crystal & symmetry & method & remark & result \\
\hline
monoclinic In₄NP₂As & Cm, no. 8 & PBEsol & - & arithmetic mean of the Voigt and Reuss shear moduli 31.63 GPa; Young's modulus (Voigt–Reuss–Hill average) 82.92 GPa; VRH Poisson's ratio 0.311; theoretical Vickers hardness (Hv, empirical model) 4.777 GPa; longitudinal wave velocity of the polycrystalline aggregate 4.586 km/s; transverse wave speed cT in a polycrystalline solid 2.404 km/s \\
Rb2CdZn2O4 & C2/m & MACE-MPA-0+D3(BJ) (machine-learned potential) & - & arithmetic mean of the Voigt and Reuss shear moduli 18.14 GPa; Young's modulus (Voigt–Reuss–Hill average) 48.78 GPa; VRH Poisson's ratio 0.344; longitudinal wave velocity of the polycrystalline aggregate 3.744 km/s; transverse wave speed cT in a polycrystalline solid 1.823 km/s; ΘD (elastic) 241.2 K \\
orthorhombic Zr₃SiS & Cmcm, no. 63 & MACE-MPA-0 (machine-learned potential) & - & arithmetic mean of the Voigt and Reuss shear moduli 69.42 GPa; Young's modulus (Voigt–Reuss–Hill average) 178.1 GPa; VRH Poisson's ratio 0.283; longitudinal wave velocity of the polycrystalline aggregate 6.304 km/s; transverse wave speed cT in a polycrystalline solid 3.470 km/s; ΘD (elastic) 429.8 K \\
monoclinic ZrTiMo₂S₈ & Cm, no. 8 & HSE06+D3(BJ) & - & arithmetic mean of the Voigt and Reuss shear moduli 37.09 GPa; Young's modulus (Voigt–Reuss–Hill average) 91.95 GPa; maximum phonon frequency at Γ (simulation cell) 430.6 cm^-1; E_mix (ref. TiMoS₄ and ZrMoS₄, both Pm) 7.822 meV atom⁻¹; VRH Poisson's ratio 0.239 \\
orthorhombic TiMo₂RuN₂ & Imm2, no. 44 & SevenNet-0 (machine-learned potential) & - & arithmetic mean of the Voigt and Reuss shear moduli 62.06 GPa; Young's modulus (Voigt–Reuss–Hill average) 168.8 GPa; VRH Poisson's ratio 0.359; longitudinal wave velocity of the polycrystalline aggregate 5.774 km/s; transverse wave speed cT in a polycrystalline solid 2.704 km/s; ΘD (elastic) 395.6 K \\
tetragonal Pt₂RhCu₃ & P4/mmm, no. 123 & MACE-MPA-0 (machine-learned potential) & - & arithmetic mean of the Voigt and Reuss shear moduli 61.22 GPa; Young's modulus (Voigt–Reuss–Hill average) 163.9 GPa; elastic stiffness coefficient c11 283.4 GPa; elastic stiffness coefficient c12 87.19 GPa; elastic stiffness coefficient c13 148.6 GPa; elastic stiffness coefficient c33 192.5 GPa \\
orthorhombic Ta₅Pt & Cmmm, no. 65 & MACE-MPA-0 (machine-learned potential) & - & arithmetic mean of the Voigt and Reuss shear moduli 61.34 GPa; Young's modulus (Voigt–Reuss–Hill average) 169.2 GPa; VRH Poisson's ratio 0.380; longitudinal wave velocity of the polycrystalline aggregate 4.280 km/s; transverse wave speed cT in a polycrystalline solid 1.885 km/s; ΘD (elastic) 243.4 K \\
hexagonal NaSnAs & P6₃mc, no. 186 & rev-vdW-DF2 & - & arithmetic mean of the Voigt and Reuss shear moduli 16.99 GPa; Young's modulus (Voigt–Reuss–Hill average) 42.46 GPa; elastic stiffness coefficient c11 64.33 GPa; elastic stiffness coefficient c12 14.75 GPa; elastic stiffness coefficient c13 17.72 GPa \\
LaYSbTe & R3m & MACE-MPA-0 (machine-learned potential) & - & arithmetic mean of the Voigt and Reuss shear moduli 28.48 GPa; Young's modulus (Voigt–Reuss–Hill average) 72.82 GPa; elastic stiffness coefficient c11 91.87 GPa; elastic stiffness coefficient c12 30.54 GPa; elastic stiffness coefficient c13 43.06 GPa; elastic stiffness coefficient c33 75.69 GPa \\
cubic Mn₄Rh₄Bi₃Sb & P4̄3m, no. 215 & SevenNet-l3i5 (machine-learned potential) & - & arithmetic mean of the Voigt and Reuss shear moduli 27.86 GPa; Young's modulus (Voigt–Reuss–Hill average) 75.32 GPa; maximum phonon frequency at Γ (simulation cell) 200.2 cm^-1; E_mix (ref. MnRhSb and MnRhBi, both F4̄3m) 1.309 meV atom⁻¹; VRH Poisson's ratio 0.352; longitudinal wave velocity of the polycrystalline aggregate 3.572 km/s \\
monoclinic V₂TaCrNb₂C₆ & C2, no. 5 & MACE-MPA-0 (machine-learned potential) & not the ground state & arithmetic mean of the Voigt and Reuss shear moduli 143.6 GPa; Young's modulus (Voigt–Reuss–Hill average) 368.7 GPa; maximum phonon frequency at Γ (simulation cell) 693.9 cm^-1; VRH Poisson's ratio 0.284; longitudinal wave velocity of the polycrystalline aggregate 7.684 km/s; transverse wave speed cT in a polycrystalline solid 4.221 km/s \\
orthorhombic In₂Al₃As₅ & Imm2, no. 44 & PET-MAD-S 1.6 (machine-learned potential) & - & arithmetic mean of the Voigt and Reuss shear moduli 33.33 GPa; Young's modulus (Voigt–Reuss–Hill average) 84.93 GPa; VRH Poisson's ratio 0.274; theoretical Vickers hardness (Hv, empirical model) 5.032 GPa; longitudinal wave velocity of the polycrystalline aggregate 4.846 km/s; transverse wave speed cT in a polycrystalline solid 2.703 km/s \\
tetragonal BaLa₂Cd & P4mm, no. 99 & PET-MAD-S 1.6 (machine-learned potential) & - & arithmetic mean of the Voigt and Reuss shear moduli 12.99 GPa; Young's modulus (Voigt–Reuss–Hill average) 33.14 GPa; elastic stiffness coefficient c11 41.43 GPa; elastic stiffness coefficient c12 14.59 GPa; elastic stiffness coefficient c13 19.93 GPa; elastic stiffness coefficient c33 30.67 GPa \\
Ni4AgSb & C2/m & MACE-MPA-0 (machine-learned potential) & - & arithmetic mean of the Voigt and Reuss shear moduli 46.19 GPa; Young's modulus (Voigt–Reuss–Hill average) 125.3 GPa; VRH Poisson's ratio 0.356; longitudinal wave velocity of the polycrystalline aggregate 4.646 km/s; transverse wave speed cT in a polycrystalline solid 2.195 km/s; ΘD (elastic) 309.6 K \\
tetragonal La₅ScIn₂N₂ & I4/mmm, no. 139 & PET-OMat-S (machine-learned potential) & - & arithmetic mean of the Voigt and Reuss shear moduli 43.36 GPa; Young's modulus (Voigt–Reuss–Hill average) 107.3 GPa; maximum phonon frequency at Γ (simulation cell) 375.8 cm^-1; VRH Poisson's ratio 0.237; longitudinal wave velocity of the polycrystalline aggregate 4.406 km/s; transverse wave speed cT in a polycrystalline solid 2.587 km/s \\
CsScCdI6 & P312 & PBEsol & - & arithmetic mean of the Voigt and Reuss shear moduli 3.92 GPa; Young's modulus (Voigt–Reuss–Hill average) 10.50 GPa; elastic stiffness coefficient c11 19.96 GPa; elastic stiffness coefficient c12 9.23 GPa; elastic stiffness coefficient c13 8.26 GPa \\
Y2InO & R-3m & SevenNet-l3i5 (machine-learned potential) & - & arithmetic mean of the Voigt and Reuss shear moduli 25.53 GPa; Young's modulus (Voigt–Reuss–Hill average) 70.57 GPa; elastic stiffness coefficient c11 115.4 GPa; elastic stiffness coefficient c12 74.07 GPa; elastic stiffness coefficient c13 88.93 GPa; elastic stiffness coefficient c33 206.5 GPa \\
orthorhombic InGaAl₂N₄ & Amm2, no. 38 & r2SCAN & - & arithmetic mean of the Voigt and Reuss shear moduli 98.33 GPa; Young's modulus (Voigt–Reuss–Hill average) 250.7 GPa; VRH Poisson's ratio 0.275; theoretical Vickers hardness (Hv, empirical model) 14.85 GPa; longitudinal wave velocity of the polycrystalline aggregate 7.844 km/s \\
rhombohedral CdHg₂Zn₂Se₅ & R3m, no. 160 & PBEsol & - & arithmetic mean of the Voigt and Reuss shear moduli 17.82 GPa; Young's modulus (Voigt–Reuss–Hill average) 48.24 GPa; elastic stiffness coefficient c11 76.42 GPa; elastic stiffness coefficient c12 42.91 GPa; elastic stiffness coefficient c13 39.53 GPa; elastic stiffness coefficient c33 100.5 GPa \\
CaPd2AgZn2 & P-3m1 & SevenNet-l3i5 (machine-learned potential) & - & arithmetic mean of the Voigt and Reuss shear moduli 19.70 GPa; Young's modulus (Voigt–Reuss–Hill average) 54.00 GPa; elastic stiffness coefficient c11 151.4 GPa; elastic stiffness coefficient c12 91.10 GPa; elastic stiffness coefficient c13 51.99 GPa; elastic stiffness coefficient c33 56.04 GPa \\
rhombohedral CoNi₃ & R3̄m, no. 166 & EAM (force field) & - & arithmetic mean of the Voigt and Reuss shear moduli 79.92 GPa; Young's modulus (Voigt–Reuss–Hill average) 208.8 GPa; elastic stiffness coefficient c11 313.5 GPa; elastic stiffness coefficient c12 125.5 GPa; elastic stiffness coefficient c13 100.7 GPa; elastic stiffness coefficient c33 335.4 GPa \\
Sc2HfSnC & P4/mmm & PET-OMAD-S (machine-learned potential) & - & arithmetic mean of the Voigt and Reuss shear moduli 76.11 GPa; Young's modulus (Voigt–Reuss–Hill average) 187.2 GPa; elastic stiffness coefficient c11 223.9 GPa; elastic stiffness coefficient c12 48.17 GPa; elastic stiffness coefficient c13 55.63 GPa; elastic stiffness coefficient c33 278.7 GPa \\
trigonal RbK₂Nb₃O₉ & P3m1, no. 156 & PBEsol & - & arithmetic mean of the Voigt and Reuss shear moduli 43.32 GPa; Young's modulus (Voigt–Reuss–Hill average) 116.3 GPa; maximum phonon frequency at Γ (simulation cell) 860.4 cm^-1; E_mix (ref. KNbO₃ and RbNbO₃, both R3m) 1.682 meV atom⁻¹; VRH Poisson's ratio 0.343; longitudinal wave velocity of the polycrystalline aggregate 6.027 km/s \\
orthorhombic AlB₂P₂As & Imm2, no. 44 & MACE-MPA-0 (machine-learned potential) & - & arithmetic mean of the Voigt and Reuss shear moduli 51.13 GPa; Young's modulus (Voigt–Reuss–Hill average) 130.3 GPa; VRH Poisson's ratio 0.274; theoretical Vickers hardness (Hv, empirical model) 7.721 GPa; longitudinal wave velocity of the polycrystalline aggregate 6.923 km/s; transverse wave speed cT in a polycrystalline solid 3.861 km/s \\